HSE06 run on Bi8Se3 [R-3m] finished: calculated band-gap energy = 0.00 eV